Simulation summary

- H-terminated Si₀.₇₅Ge₀.₂₅(001)-(2×1) apart from the reaction site, pseudomorphically strained to Si (−1.0%), reaction Cl* + H* → HCl(g) (recombinative desorption) at the two atoms of one dimer (Ge-Cl and Ge-H), slab model with a 2.36 nm² lateral cell: transition-state theory on r²SCAN+rVV10 (remark: this method missed its lab check on barriers; one random arrangement of the alloy; the products lie above the transition state) log10[k(400 °C)/s⁻¹] -0.4, log10[k(600 °C)/s⁻¹] 2.7, log10[k(800 °C)/s⁻¹] 4.7, log10[k(1000 °C)/s⁻¹] 6.1
- two-atom system of uncharged P and Mn in free space, lowest-energy electronic state found: scalar-relativistic r²SCAN energy of the highest occupied orbital at an internuclear distance of 0.2 Å -5.27 eV, energy of the highest occupied orbital at an internuclear distance of 0.25 Å -3.01 eV, energy of the highest occupied orbital at an internuclear distance of 0.3 Å -5.30 eV, energy of the highest occupied orbital at an internuclear distance of 0.35 Å -5.28 eV, energy of the highest occupied orbital at an internuclear distance of 0.4 Å -5.17 eV, energy of the highest occupied orbital at an internuclear distance of 0.45 Å -4.05 eV
- Sn_Co defect 3.0 Å beneath the Co/Si-terminated (100) surface of CoSi: r²SCAN+rVV10 on rescaled rev-vdW-DF2 geometries (remark: the same calculation in rev-vdW-DF2 missed its lab check on pure metals; the slab may have a lower magnetic state; metastable, as a structure with a displaced host atom lies over 1 eV lower) segregation energy E_seg with respect to the same type of site at a depth of 4.3 Å (negative if this site is favoured) -0.86 eV
- an extra La atom in organosilicate glass (SiCOH) with one methyl group to each Si, charge +1, mean over cells' lowest sites: r²SCAN (remark: this method missed its lab check; the glass is a bond-switching model) nearest-neighbor distance of La 2.16 Å
- aqueous conversion of [Ga(C6H5O2)(H2O)4]²⁺ (octahedral, singlet, ligand bound by 1 phenolic O and 1 phenolic OH, protonated at coordinated phenolic O) to [Ga(C6H5O2)(H2O)5]²⁺ (octahedral, singlet, ligand bound by 1 phenolic O, protonated at phenolic O), balanced by liquid water; ligand, in any protonation state: catecholate: r²SCAN-D4/SMD//B3LYP-D4 with no outer waters (remark: not checked against measurements) ΔG° at 25 °C 2.4 kJ/mol
- unimolecular decomposition of Si(SiH₃)Cl₂(g) to Si(SiH₃)Cl(g) and Cl(g): CCSD(T)//ωB97X-D3(BJ) (remark: not checked against measurements) energy required to break the bond at T = 0 K 3.49 eV
- a single Ru adatom on Ru(0001), unreacted with the surface: RPBE (remark: the same calculation in r2SCAN+rVV10 missed its lab check) adatom adsorption energy vs. free atom, sign chosen so that positive means bound 4.78 eV
- S migration along the Σ5 (210)[001] symmetric tilt grain boundary in fcc Ag: RPBE (remark: the same calculation in r2SCAN missed its lab check; may depend on the cell's width) energy of the S_Ag–V_Ag pair relative to the most stable S state there 0.06 eV
- gaseous MnBr(CO)5⁺, doublet, cation of: bromopentacarbonylmanganese: ωB97X-D3(BJ) (remark: a ground state's spin is unsure) zero-point vibrational energy 1.166 eV
- monoclinic HfO₂ (P2₁/c), complex of a Si substitutional on Hf and the O self-interstitial, charge +1, spin 1/2, about C1 symmetry, nucleus: Hf with 8 O at 2.03 to 2.68 Å, 2.68 Å from the atom with the most spin: HSE06 Voronoi atomic spin population ρ -0.004 electrons, d-orbital spin population in the atom's PAW sphere -0.004 electrons
- low-density amorphous InGaZnO₄ (4.75 g/cm³), O atom (bonded to 2 Ga; to 1 In and 2 Ga without the defect; 2.48 Å from the defect) at an O vacancy (charge +2; the missing O was bonded to 1 In and 1 Ga; nearest metals In at 2.4 Å, Ga at 2.5 Å, In at 3.0 Å, Ga at 3.3 Å and Zn at 3.3 Å): HSE06 on r²SCAN geometries (remark: such values missed their lab check; a learned potential made the glass; includes a lasting rearrangement of the glass) ¹⁷O quadrupolar coupling constant C_Q -6.04 MHz
- the reaction CH3CO* → CH3* + CO* on Mo(110): optB88-vdW//rev-vdW-DF2 (remark: not checked against measurements) reaction energy relative to isolated adsorbed species, without coadsorbate interactions 0.05 eV
- pristine W(110), reaction MoCl5 → MoCl4* + Cl* at a full inhibitor layer of bis(dimethylamino)dimethylsilane (bound by SiMe2(NMe2)2 → SiC4H12N* + C2H6N*; 1.3 per nm²), less one molecule per cell,, 1.48 nm² slab cell, gas phase at 10 Pa: transition-state theory on r²SCAN+rVV10 (remark: not checked against measurements; with estimated vibrations) log10(A / s⁻¹) for the reaction from the adsorbed state at 400 °C 13.2, log10 of the forward rate constant from the adsorbed state (s⁻¹) at 400 °C 9.5
- hydrogenated amorphous silicon carbon nitride (SiCN:H) with 39 at.% H (model composition Si₃₆N₂₂C₂₈H₅₄), reaction Si-N + NH3 → Si-NH2 + H-N of one molecule with one Si-N bond, at one 1.77 Å bond picked for a low transition state, with the attacked Si bonded to 2 N and 2 C, and the leaving N to 1 H and 2 Si at angles of 116° and 118° to the bond, before the molecule comes: r²SCAN+rVV10 (remark: the glass is a bond-switching model) partial charge of the attacked silicon from Bader analysis 2.87 e, Bader effective charge of the departing N atom -1.93 e
- dried amorphous SiO2, with strained, exposed Si and 1.4 free OH per nm², C atom (in C3H9HfO3; bonded to 3 H and O; C-O 1.45 Å) of reacted Hf(OMe)4 (split into C3H9HfO3 (on O and Si) and CH3O (on Si)), coverage 0.69 per nm²: PBEsol ΔSCF on r²SCAN+rVV10 geometries (remark: not checked against measurements; one small patch, and a learned potential made the glass; the surface is metastable, as it has a lower form; other products may be lower) C 1s XPS chemical shift from C bound to 3 H and one O in gas-phase hafnium(IV) methoxide 0.73 eV
- antimony atom replacing tin in a free-standing SnO monolayer: dielectric-dependent range-separated hybrid r²SCAN (remark: one charge is never the lowest in HSE06 (negative U); such values missed their lab check) (+/0) defect level above the top of the valence band 3.44 eV, (+/0) defect level below the bottom of the conduction band 2.18 eV, vacuum-referenced (+1/0) charge transition level -3.62 eV, (0/-) defect level above the top of the valence band 3.32 eV, (0/-) defect level below the bottom of the conduction band 2.30 eV, vacuum-referenced (0/-1) charge transition level -3.74 eV
- Si dangling-bond defect (one Ge, one O and one Si neighbor) after H addition near the boundary between HfO₂/SiO₂ and Si₀.₅Ge₀.₅(001) strained to the Si lattice parameter, Si₀.₅Ge₀.₅ side, 0.6 Å from interface 1, i.e. the upper (001) face of Si₀.₅Ge₀.₅ meeting SiO₂: HSE06 (remark: one site in one model; a lower structure may be missing; this method missed its lab check) final-minus-initial energy of the passivation reaction, exchanging atoms with molecular H₂, at EF = Ev + Eg/2 of Si₀.₅Ge₀.₅ -1.25 eV
- monoclinic (P21/c) ZrO2 with Ga on 3.12% of the cation sites and F on 1.56% of the anion sites, stress-free, one quasi-random Zr31GaO63F cell: PBEsol (remark: not checked against measurements) average high-frequency dielectric constant ε∞ 5.24
- slab model of the tetragonal ZrO₂ (001) surface (P42/nmc, free-standing, 6 cation layers), indexed with a = 3.6 Å, b = 3.6 Å, c = 5.2 Å, coverage of 1 HCl per 26 Å² on each surface: one-shot HSE06 on r²SCAN+rVV10 orbitals and geometries (remark: not checked against measurements; the film left that phase as it relaxed, and what it became depends on the search) slab energy in excess of the bulk crystal and free HCl at 0 K, divided by the total area of both surfaces 0.235 J/m^2, energy with respect to the bulk monoclinic (P21/c) phase and isolated HCl at 0 K 159.8 meV per cation, total-energy change on adsorption per HCl added to the pristine slab (negative if stabilizing) -1.668 eV
- HfCp(NMe2)3 adsorbed on bare Rh(111), adsorbed without dissociation, 1.01/nm²: rev-vdW-DF2 shortest bond from adsorbate N to surface Rh 2.16 Å
- C (Fd-3m), O on C's site at the 90° Shockley partial, Burgers vector 1/6⟨112⟩, line along ⟨110⟩, glide plane (111), core structure: glide set, with the double-period reconstruction, one defect per 10.1 Å of line: dielectric-dependent r²SCAN hybrid on r²SCAN geometries (remark: the same calculation in r2SCAN missed its lab check in Si) defect–dislocation binding energy for q = 0, positive for attraction 3.13 eV
- bare C54-TiSi2(001), etch step HF(g) → F (on 1 Ti) + H (on 1 Si) (HF breaking its H-F bond), periodic surface cell, 1.57 nm² in area: RPBE//r²SCAN+rVV10 (remark: not checked against measurements; the surface is metastable, as it has a lower form) E_ads of the reactant prior to reaction (more negative = stronger binding) -0.32 eV, ΔE_rxn (separated reactants → product) -1.69 eV
- C-type Y₂O₃, Au interstitial defect: G0W0@r²SCAN + r²SCAN relaxation energies (remark: a lower state may be missing; spin-orbit coupling matters here, and is left out; less sure for a partly filled d or f shell; the carriers may be the host's own; an unsure finite-size correction; the host's gap may be too narrow; not converged with the cell's size; not checked against measurements) (3+/+) defect level above the top of the valence band 1.12 eV
- polar dissociation of an isolated BO(OH) molecule to B(OH)⁺ and O⁻ by electron impact: r²SCAN-D4//ωB97X-D3(BJ) (remark: not checked against measurements) thermodynamic threshold (T = 0 K) 15.72 eV
- cubic BAs (F-43m), As-site vacancy, lowest formation energy configuration for each q: DD-r²SCAN (remark: the same atoms are lower as another defect; not checked against measurements) relaxation volume (charge state +1, electron reservoir at the VBM) -1.3 Å³, Ω_rel for q = +1 with EF at the conduction-band minimum -2.3 Å³, ∂E^f/∂ε_biax, (001) plane, tensile ε > 0, q = +1, EF = VBM 18 meV/%, dE^f/dε under [110] uniaxial tension, charge state +1, EF = EV 9 meV/%
- amorphous In-Ga-Zn oxide (In:Ga:Zn = 2:2:1), O atom (neighbours Ga at 1.87 Å (which has 4 O), Ga at 1.87 Å (5 O), Ga at 1.90 Å (5 O)), defect-free, quenched sample 2: LAK ΔSCF on r²SCAN geometries (remark: not checked against measurements; a learned potential made the glass) O 1s core-level shift (CLS) from the mean O binding energy in the pristine film 0.93 eV
- D011 NiAl₃: TASK (remark: not checked against measurements) ballistic conductance per unit area across the (111) plane 0.465 ×10¹⁵ S/m², orientation-averaged ballistic conductance per unit area 0.472 ×10¹⁵ S/m²
- cristobalite-like GeSe₂ (I-42d), Cr substitutional on Ge: DD-RSH-CAM (remark: less sure for a partly filled d or f shell; this method missed its lab check) (+/0) defect level above the top of the valence band 0.23 eV, (+/0) defect level below the bottom of the conduction band 2.64 eV, (0/-) defect level above the top of the valence band 0.64 eV, (0/-) defect level below the bottom of the conduction band 2.23 eV, (-/2-) defect level above the top of the valence band 1.70 eV, (-/2-) defect level below the bottom of the conduction band 1.17 eV
- V_O defect in amorphous Ga-Zn oxide, Ga/Zn = 1/5, simulation cell of 150 atoms, sample ID 3: HSE06 (relaxed in HSE06) (remark: a learned potential made the glass; not checked against measurements) long-range diffusion barrier relative to the most stable site, q = +2 1.73 eV
- gas-phase dissociative ionization e⁻ + AlH2(NMe3) → AlH(NMe3)⁺ + H + 2 e⁻: r²SCAN-D4//ωB97X-D3(BJ) (remark: not checked against measurements) thermodynamic threshold (T = 0 K) 8.75 eV
- interstitial hydrogen in amorphous indium gallium oxide (In:Ga = 2:1), mean over 14 sites with 2 In around the site, Fermi level at the conduction band minimum, against ½H2: HSE06 (remark: a learned potential made the glass; not checked against measurements) defect formation energy ΔEf(q = -1) with q = -1 limited to hydride geometries 1.26 eV
- gaseous MoF2(OH)⁻, triplet, anion of: difluoro(hydroxo)molybdenum: r²SCAN-D4//ωB97X-D3(BJ) (remark: the singlet is spin-contaminated, so the true gap is probably about twice this; a ground state's spin is unsure) electronic energy of the singlet state with respect to the triplet state 0.36 eV